Calculated properties

r2SCAN+rVV10 predicts that Si(OEt)4 adsorbed on TiN(111), with a full layer of O in the places of the next N (molecular adsorption, coverage 0.68 nm⁻²) (remark: not checked against measurements; an idealized termination; a bond of the surface opens) has an adsorption energy (negative if bound) of -1.78 eV.

r2SCAN predicts that InGaZnO4 (R3m) doped with tin to 7.7×10²⁰ atoms/cm³ (6.25% of the indium sites) (non-SOC calculation, crystal with distinct Ga and Zn layers, ordered array of charge-neutral dopants, undoped lattice constants from r2SCAN) (remark: not checked against measurements) has a band velocity relative to the undoped band's (corrected for the array's band folding, at the Fermi surface) of 0.99, a spectral weight kept by the unfolded band (at the Fermi surface) of 98 %, a share of the band on Sn (at the Fermi surface) of 2.7 % and a share of the band on the replaced atom before doping (at the Fermi surface) of 1.8 %.

RPBE//rev-vdW-DF2 gives the reaction Ti(N(CH3)2)4(g) + 3 Al(CH3)3(g) + 5/2 H2(g) → Al3Ti(s) + 4 CH3NCH2(g) + 9 CH4(g) (remark: this method missed its lab check, putting depositions too far uphill) an electronic reaction energy of -2.33 eV, a reaction free energy with each gas at 1 bar (200 °C) of -5.57 eV, a reaction free energy with each gas at 1 bar (300 °C) of -6.26 eV and a reaction free energy with each gas at 1 bar (400 °C) of -6.93 eV.

CCSD(T)//ωB97X-D3(BJ) gives the dissociative attachment process e + ScFCl2 → Cl⁻ + ScFCl in the gas phase (remark: not checked against measurements) a thermochemical threshold energy at 0 K of 1.81 eV.